| Crystal | Space group | Method | net spin moment [μB per atom] |
|---|---|---|---|
| Fe₃O₄F | Cmcm | DFT (r2SCAN) | 0.0 |
| SrMgPF | Cmcm | DFT (r2SCAN) | 0.0 |
| LuNiGa₂S₅ | Pc | r²SCAN+rVV10 | 0.0 |
| NaMg4 | P21/m | DFT (r2SCAN) | 0.0 |
| Zn₃Fe₂In₄Te₁₂ | I4̄2m | r²SCAN+rVV10 | 0.0 |
| LaMg2TaO6 | P21 | DFT (r2SCAN) | 0.0 |
| BiMo₂O₇ | Pnma | r²SCAN+rVV10 | 0.0 |
| TiWN3 | C2/c | DFT (r2SCAN) | 0.0 |
| YMn₂Co | P2/c | DFT (r2SCAN) | 0.0 |
| TiW₂O₆ | P2₁/c | r²SCAN+U | 0.0 |
| Fe₂SBr₂ | P1̄ | r²SCAN+rVV10 | 0.0 |
| Si₂BP | I4̄2d | DFT (r2SCAN) | 0.0 |
| half-Heusler MgCuSb | - | DFT (PBEsol) | 0.0 |
| KBa2SrCrTiRu2O12 | Cmme | DFT (r2SCAN) | 0.0 |
| Mn₂TaO₆ | P4₂nm | DFT (r2SCAN) | 0.0 |
| Ga₃S₄ | Imm2 | r²SCAN+rVV10 | 0.0 |